Calculated properties

SnHg2SiP4 (space group I-4), (001) face, outermost layer half a plane of P, subsurface HgSi, from the bulk band edges; r²SCAN; ionization potential (IP): 5.48 eV
SrAs2O6 (space group P-31m), (11-20) surface, ending in 2 O over O, from the bulk band edges; HSE; ionization potential (IP): 8.88 eV
silver copper sulfide (AgCuS) (space group Pnma), (001) face, outermost layer S, subsurface Ag, from the bulk band edges; r²SCAN; ionization potential (IP): 5.24 eV
barium uranium oxide (BaUO4) (space group Pbcm), (001) face, outermost layer O, subsurface UO, from the bulk band edges; HSE; ionization potential (IP): 6.41 eV
barium zirconium titanium oxide (Ba8ZrTi7O24) (space group I4mm), (100) face, outermost layer Ba8O8, subsurface ZrTi7O16, from the bulk band edges; HSE; ionization potential (IP): 3.73 eV
barium titanium oxide (BaTi2O5) (space group C2), (100) face, outermost layer O, subsurface TiO, from the bulk band edges; HSE; ionization potential (IP): 6.84 eV
tetragonal CoMg2H5, (201) face, outermost layer 2 H (out of CoH4), subsurface half a plane of Mg2H2, CoH2 (out of CoH4) and 2 Mg, from the bulk band edges; HSE; ionization potential (IP): 3.96 eV
Rb2Nb6VCl18 (space group R-3), (11-20) surface, ending in half a plane of Cl over 2 Cl, Cl, Nb, half a plane of Cl and NbCl, from the bulk band edges; r²SCAN+U; ionization potential (IP): 5.40 eV